Simulation summary

At the r²SCAN level, rock-salt YC shows a density of 5.09 g/cm³, a cohesive energy of 5.95 eV/atom and a states at Fermi level of 0.793 per eV per atom.